DFT results

## initially bare AlN(10-10), after adsorbing 8.6 H per nm², reaction 1/2 H2(g) → H(surface), 0.93 nm² cell
r2SCAN+rVV10 results
remark: not checked against measurements
average ΔE of reaction over the coverage range from zero to the present coverage: -0.90 eV
average reaction energy from 6.5 per nm² to this coverage: -0.95 eV

## initially clean bixbyite In2O3(111) with 5.1 O atoms per nm² each replaced by 2 Br, reaction O(surface) + 2 HBr(g) → 2 Br(surface) + H2O(g), cell area 1.78 nm²
rev-vdW-DF2//r2SCAN+rVV10 results
remark: not checked against measurements; a rebuilt layer, which a real surface needn't reach
average ΔE of reaction over the coverage range from zero to the present coverage: -1.92 eV
average reaction energy from 3.4 per nm² to this coverage: -1.11 eV

## Br adsorbed on clean Al(111), coverage 14.5 nm⁻², reaction 1/2 Br2(g) → Br(surface), cell area 0.83 nm²
r2SCAN+rVV10 results
remark: this method missed its lab check; a rebuilt layer, which a real surface needn't reach
average ΔE of reaction over the coverage range from zero to the present coverage: -1.82 eV
average reaction energy from 10.9 per nm² to this coverage: -1.54 eV

## initially clean monoclinic ZrO2(-111) with 10.5 HBr per nm² adsorbed, reaction HBr(g) → HBr(surface, split or whole), cell area 1.33 nm²
r2SCAN+rVV10 results
remark: not checked against measurements; a rebuilt layer, which a real surface needn't reach
average ΔE of reaction over the coverage range from zero to the present coverage: -0.98 eV
average reaction energy from 6.8 per nm² to this coverage: -0.10 eV

## initially bare Cu(100), after adsorbing 15.8 O per nm², reaction H2O(g) → O(surface) + H2(g), 1.01 nm² cell
r2SCAN+rVV10 results
remark: this method missed its lab check; a rebuilt layer, which a real surface needn't reach; r2SCAN+rVV10's magnetism here may be an artefact
average ΔE of reaction over the coverage range from zero to the present coverage: 0.89 eV

## initially bare TiN(100), after adsorbing 8.4 Cl per nm², reaction Cl(g) → Cl(surface), 0.71 nm² cell
r2SCAN+rVV10 results
remark: not checked against measurements
average ΔE of reaction over the coverage range from zero to the present coverage: -3.64 eV

## initially clean NiAl(110) after adsorption of 1.1 O atoms per nm², reaction 1/2 O2(g) → O(surface), cell area 0.92 nm²
RPBE//r2SCAN+rVV10 results
remark: r2SCAN+rVV10 missed its lab check
average ΔE of reaction over the coverage range from zero to the present coverage: -2.67 eV

## previously adsorbate-free (110) face of rutile-structure SnO2 loaded with 1.6 HCl per square nanometer, reaction HCl(g) → HCl(surface, split or whole), cell area 1.29 nm²
HSE06//r2SCAN+rVV10 results
remark: not checked against measurements; sensitive to the slab's thickness
average ΔE of reaction over the coverage range from zero to the present coverage: -2.21 eV
average reaction energy from 0.8 per nm² to this coverage: -2.25 eV

## NiO(100), bare before modification, with each of 0.7 O per nm² replaced by 2 Cl, reaction O(surface) + 2 HCl(g) → 2 Cl(surface) + H2O(g), cell area 1.38 nm²
HSE06//r2SCAN+rVV10 results
remark: not checked against measurements
average ΔE of reaction over the coverage range from zero to the present coverage: -0.90 eV

## F adsorbed on clean W(110), coverage 14.2 nm⁻², reaction 1/2 F2(g) → F(surface), cell area 0.85 nm²
r2SCAN+rVV10 results
remark: this method missed its lab check
average ΔE of reaction over the coverage range from zero to the present coverage: -4.16 eV
average reaction energy from 10.6 per nm² to this coverage: -4.04 eV

## originally adsorbate-free NiSi(010) (space group setting Pnma, shortest cell edge b) after an uptake of 7.1 I atoms/nm², reaction I(g) → I(surface), cell area 1.13 nm²
RPBE//r2SCAN+rVV10 results
remark: not checked against measurements; a rebuilt layer, which a real surface needn't reach; the starting surface has a lower form
average ΔE of reaction over the coverage range from zero to the present coverage: -1.87 eV

## F adsorbed at 4.0 nm⁻² on Ru(0001) bearing a 0.25 ML (2×2) adlayer of hcp-site O, reaction F(g) → F(surface), cell area 1.01 nm²
rev-vdW-DF2//r2SCAN+rVV10 results
remark: r2SCAN+rVV10 missed its lab check
average ΔE of reaction over the coverage range from zero to the present coverage: -4.15 eV

## initially clean GaAs(110) after adsorption of 4.4 Cl atoms per nm², reaction 1/2 Cl2(g) → Cl(surface), cell area 1.35 nm²
r2SCAN+rVV10 results
remark: this method missed its lab check on metals; a rebuilt layer, which a real surface needn't reach
average ΔE of reaction over the coverage range from zero to the present coverage: -1.93 eV
average reaction energy from 3.0 per nm² to this coverage: -2.14 eV

## reorganized amorphous Si3N4 surface with NH2 and NH terminations after displacement of 0.9 NH2 nm⁻² by Cl, reaction NH2(surface) + HCl(g) → Cl(surface) + NH3(g), cell area 1.16 nm²
HSE06//r2SCAN+rVV10 results
remark: not checked against measurements; its edge-sharing tetrahedra may be unusually reactive; one patch of a glass that a learned potential made
average ΔE of reaction over the coverage range from zero to the present coverage: -0.57 eV

## Si(100)(2×1)-H (one H atop each dimer atom) with 6.8 Cl per nm² substituted for H, reaction H(surface) + 1/2 Cl2(g) → Cl(surface) + 1/2 H2(g), cell area 1.18 nm²
RPBE//r2SCAN+rVV10 results
remark: r2SCAN+rVV10 missed its lab check on metals
average ΔE of reaction over the coverage range from zero to the present coverage: -1.48 eV

## initially bare Si0.5Ge0.5(100), with buckled dimers (p(2×2)), after adsorbing 8.2 F per nm², reaction HF(g) → F(surface) + 1/2 H2(g), cell area 1.23 nm²
r2SCAN+rVV10 results
remark: this method missed its lab check on metals; a rebuilt layer, which a real surface needn't reach; one random arrangement of the alloy
average ΔE of reaction over the coverage range from zero to the present coverage: -1.73 eV

## hydroxylated MgO(111), with 13.1 bridging OH per nm², after replacing 13.1 OH per nm² by Cl, reaction OH(surface) + 1/2 Cl2(g) → Cl(surface) + 1/2 O2(g) + 1/2 H2(g), 0.92 nm² cell
HSE06//r2SCAN+rVV10 results
remark: not checked against measurements; a rebuilt layer, which a real surface needn't reach
average ΔE of reaction over the coverage range from zero to the present coverage: 1.91 eV

## hydroxylated wurtzite ZnO(0001) (5.6 bridging OH/nm²) with 5.5 OH/nm² exchanged for Br, reaction OH(surface) + 1/2 Br2(g) → Br(surface) + 1/2 O2(g) + 1/2 H2(g), cell area 1.08 nm²
r2SCAN+rVV10 results
remark: not checked against measurements; the polar slab has an unscreened field
average ΔE of reaction over the coverage range from zero to the present coverage: 0.83 eV

## Cl/Ge(100), coverage 4.7 Cl nm⁻², adsorbed on the clean p(2×2) buckled-dimer reconstruction, reaction HCl(g) → Cl(surface) + 1/2 H2(g), cell area 1.28 nm²
RPBE//r2SCAN+rVV10 results
remark: r2SCAN+rVV10 missed its lab check on metals
average ΔE of reaction over the coverage range from zero to the present coverage: -0.86 eV

## rearranged form of bare β-Ga2O3(010), after adsorbing 14.6 H per nm², reaction H(g) → H(surface), 1.37 nm² cell
RPBE//r2SCAN+rVV10 results
remark: not checked against measurements; a rebuilt layer, which a real surface needn't reach
average ΔE of reaction over the coverage range from zero to the present coverage: -2.49 eV

## initially bare anatase TiO2(101), after adsorbing 7.8 HBr per nm², reaction HBr(g) → HBr(surface, split or whole), 1.16 nm² cell
HSE06//r2SCAN+rVV10 results
remark: not checked against measurements; a rebuilt layer, which a real surface needn't reach
average ΔE of reaction over the coverage range from zero to the present coverage: -0.67 eV
average reaction energy from 5.2 per nm² to this coverage: -0.02 eV

## OH/4H-SiC(0001) (one adsorbate on each top Si) after OH → Cl substitution at 1.0 nm⁻², reaction OH(surface) + HCl(g) → Cl(surface) + H2O(g), cell area 0.98 nm²
rev-vdW-DF2//r2SCAN+rVV10 results
remark: r2SCAN+rVV10 missed its lab check on metals; on the hexagonally stacked one of this polytype's two terraces; the starting surface has a lower form
average ΔE of reaction over the coverage range from zero to the present coverage: 0.37 eV

## F-capped α-cristobalite SiO2 (101) facet (4.9 F per nm²) further modified by swapping out single O atoms for 2 F each at a density of 2.5 swaps per nm², reaction O(surface) + F2(g) → 2 F(surface) + 1/2 O2(g), cell area 1.63 nm²
rev-vdW-DF2//r2SCAN+rVV10 results
remark: not checked against measurements
average ΔE of reaction over the coverage range from zero to the present coverage: -3.78 eV

## monolayer MoS2 with 8.6 × 10¹⁴ cm⁻² of its sulfur atoms replaced by fluorine, reaction S(surface) + HF(g) + 1/2 H2(g) → F(surface) + H2S(g), cell area 1.40 nm²
r2SCAN+rVV10 results
remark: not checked against measurements; a rebuilt layer, which a real surface needn't reach
average ΔE of reaction over the coverage range from zero to the present coverage: 1.35 eV
average reaction energy from 5.7 per nm² to this coverage: 1.02 eV

## initially bare monoclinic HfO2(-111), after adsorbing 1.5 HF per nm², reaction HF(g) → HF(surface, split or whole), 1.31 nm² cell
HSE06//r2SCAN+rVV10 results
remark: not checked against measurements
average ΔE of reaction over the coverage range from zero to the present coverage: -1.88 eV
average reaction energy from 0.8 per nm² to this coverage: -1.90 eV

## initially clean RuAl(110) after adsorption of 16.0 Cl atoms per nm², reaction Cl(g) → Cl(surface), cell area 1.00 nm²
r2SCAN+rVV10 results
remark: this method missed its lab check; a rebuilt layer, which a real surface needn't reach; r2SCAN+rVV10's magnetism here may be an artefact
average ΔE of reaction over the coverage range from zero to the present coverage: -3.24 eV

## F adsorbed on clean diamond C(100)-2×1 with unbuckled dimers, 4.0 atoms/nm², reaction 1/2 F2(g) → F(surface), cell area 1.01 nm²
RPBE//r2SCAN+rVV10 results
remark: r2SCAN+rVV10 missed its lab check on metals; r2SCAN+rVV10's magnetism here may be an artefact
average ΔE of reaction over the coverage range from zero to the present coverage: -3.49 eV
average reaction energy from 2.0 per nm² to this coverage: -3.49 eV

## initially clean α-MoO3(010) slab in which 0.8 oxygen atoms per nm² have each been exchanged for 2 F, reaction O(surface) + F2(g) → 2 F(surface) + 1/2 O2(g), cell area 1.29 nm²
rev-vdW-DF2//r2SCAN+rVV10 results
remark: not checked against measurements; the slab may be too thin
average ΔE of reaction over the coverage range from zero to the present coverage: -2.86 eV

## initially bare Pt(111), after adsorbing 5.0 O per nm², reaction 1/2 O2(g) → O(surface), 0.80 nm² cell
rev-vdW-DF2//r2SCAN+rVV10 results
remark: r2SCAN+rVV10 missed its lab check; r2SCAN+rVV10's magnetism here may be an artefact
average ΔE of reaction over the coverage range from zero to the present coverage: -1.13 eV
average reaction energy from 3.7 per nm² to this coverage: -0.67 eV

## Br adsorbed on clean Mo(110), coverage 7.2 nm⁻², reaction HBr(g) → Br(surface) + 1/2 H2(g), cell area 0.84 nm²
RPBE//r2SCAN+rVV10 results
remark: r2SCAN+rVV10 missed its lab check
average ΔE of reaction over the coverage range from zero to the present coverage: -1.60 eV

## S adsorbed on clean Ni(111), coverage 9.6 nm⁻², reaction S(g) → S(surface), cell area 0.62 nm²
rev-vdW-DF2//r2SCAN+rVV10 results
remark: r2SCAN+rVV10 missed its lab check; a rebuilt layer, which a real surface needn't reach; its electronic state is in doubt
average ΔE of reaction over the coverage range from zero to the present coverage: -4.71 eV

## Ir(111), with a quarter layer of O in fcc hollows (2×2), after adsorbing 15.7 Cl per nm², reaction HCl(g) → Cl(surface) + 1/2 H2(g), cell area 1.02 nm²
rev-vdW-DF2//r2SCAN+rVV10 results
remark: r2SCAN+rVV10 missed its lab check; a rebuilt layer, which a real surface needn't reach
average ΔE of reaction over the coverage range from zero to the present coverage: 0.05 eV